compound	symmetry	case	theory	remark	mean in-plane stress, positive in tension [GPa]
Ga$_{3}$AsSb$_{2}$	I-4m2	(001) in-plane biaxial strain of -1.5%	LAK	-	-1.367
orthorhombic AuLaCaSi₃	Amm2	-0.75% biaxial strain in the (001) plane	DFT (LDA)	-	-1.082
MoPd2NiGe2	P-4m2	-2.4% biaxial strain in the (100) plane	DFT-PBEsol	-	-2.885
cadmium zinc oxide CdZn$_{5}$O$_{6}$	Cm	(010) in-plane biaxial strain of -3%	DFT-PBE	-	-4.524
Ge3Si3N8	P-6	+2% biaxial strain in the (0001) plane, other dimensions held	DFT-PBEsol	-	9.579
hafnium niobium oxide Hf$_{2}$NbO$_{6}$	P-3m1	(0001) in-plane biaxial strain of +3%	DFT-r2SCAN	-	8.235
ordered Cd$_{0.1}$Zn$_{0.9}$	Amm2	(001) in-plane biaxial strain of +0.75%	DFT-r2SCAN	-	0.941
CuZr	Pm-3m	+3% biaxial strain in the (111) plane, other dimensions held	DFT (LDA)	doubtful	8.469
HfZrSi$_{2}$O$_{8}$	I-4m2	(001) in-plane biaxial strain of +3%	DFT-PBEsol	-	9.927
lanthanum yttrium aluminum oxide LaYAl$_{2}$O$_{6}$	R32	(10-10) in-plane biaxial strain of -2%	DFT-PBEsol	-	-8.654
rock-salt NaF	Fm-3m	+2% biaxial strain in the (001) plane, other dimensions held	DFT-r2SCAN	-	2.389
SnGeSiN4	Pm	+2% biaxial strain in the (001) plane, other dimensions held	DFT-PBE	-	6.818
SnPb$_{2}$Si$_{3}$Ge$_{6}$	P31m	(0001) in-plane biaxial strain of -2.4%	DFT-PBEsol	-	-3.489
BaSrHf2O6	P4/mmm	-1.5% biaxial strain in the (001) plane	DFT-PBEsol	-	-6.671
HfWO5	Pmm2	+2% biaxial strain in the (001) plane	DFT-r2SCAN	-	8.691
ordered PbSe$_{0.5}$Te$_{0.5}$	Pmc2$_{1}$	(100)-plane biaxial strain: +3%, cell clamped out of plane	DFT-PBEsol	-	1.875